Computed values

According to HSE06, Cs3RbAu2P2 (Pm) has an average distance from the Au site to its 2 nearest neighbors of 2.402 Å.